| Formula | Symmetry | System | Functional | Remark | Result |
|---|---|---|---|---|---|
| Mo-Al compound Mo3Al | No. 223 | Os in solid solution, element-rich limits at μ_i = μ_i(pure element) or where a vacancy formation energy reaches zero, other compounds neglected | r²SCAN | this method missed its lab check; this route is in doubt | Q (V_Mo mechanism, equilibrium, Mo-rich, from the most stable site) 6.52 eV; activation energy for Mo-vacancy-mediated diffusion at equilibrium under Al-rich conditions, referenced to the most stable site 6.18 eV |
| molybdenum carbide MoC | No. 187 | Pt in solid solution, element-rich limits at μ_i = μ_i(pure element) or where a vacancy formation energy reaches zero, other compounds neglected | PBEsol on r2SCAN geometries | the same calculation in r2SCAN missed its lab check | Q (V_Mo mechanism, equilibrium, Mo-rich, from the most stable site) 9.08 eV; activation energy for Mo-vacancy-mediated diffusion at equilibrium under C-rich conditions, referenced to the most stable site 8.63 eV |